Calculations on hexagonal WS₂O (P6/mmm) with PET-MAD-S 1.6 (machine-learned potential) yield an elastic constant C44 of 36.51 GPa, a largest normal-mode wavenumber at the simulation cell's Brillouin-zone center of 562.5 cm-1, a Poisson's ratio (Voigt–Reuss–Hill average) of 0.243, a longitudinal sound speed in the polycrystalline material of 6.314 km/s, a speed of sound (shear waves, polycrystal) of 3.679 km/s and a Debye temperature ΘD from the average sound velocity of 431.7 K.
With rSCAN, we obtain for hexagonal MgCuP (magnesium copper phosphide) (P6₃mc) (remark: doubtful: it includes the strain energy of another functional's geometry) a ΔEf of -0.47 eV atom⁻¹.